Computed values

At the Tersoff (force field) level, SiGe [P3m1, trigonal] shows a mean atomic volume of 21.3 Å3/atom.

At the MACE-MPA-0 (machine-learned potential) level, Ni₂PAsSe₆ [Cm, monoclinic] (remark: doubtful: it includes the strain energy of another functional's geometry) shows an E_form of -0.12 eV/atom.

According to GFN1-xTB (tight binding), Si₇Ge [P4̄3m, cubic] (+1.2% (001) biaxial strain) has a mean atomic volume of 22.6 Å3/atom.

According to GW (G₀W₀@PBE), Ga₄P₃As [Amm2, orthorhombic] has a calculated band gap of 1.93 eV. Measurements on GaP0.75As0.25 (alloy, F-43m) find a band gap of 2.12 eV (300 K, indirect, single-crystal epitaxial film, optical measurement).

At the LDA level, the gallium indium nitride GaInN₂ [Cm, monoclinic] shows a mean atomic volume of 13.0 Å3/atom.

At the HSE06@PBE level, the cadmium zinc telluride CdZnTe₂ [P3m1, trigonal] shows a calculated smallest direct gap of 1.533 eV.

According to HSE06, the indium phosphide InP has a calculated band gap of 1.07 eV. As measured, InP (F-43m) has a band gap of 1.34 eV (zinc blende, 300 K).

According to PET-OMat-S (machine-learned potential), Fe₂Pt₃Pd₃ intermetallic [P4mm, tetragonal] (+0.8% (001) biaxial strain) has a total energy per atom referenced to zero strain of 1.196 meV atom⁻¹ and a direction-averaged in-plane stress σip (positive for tension) of 1.594 GPa.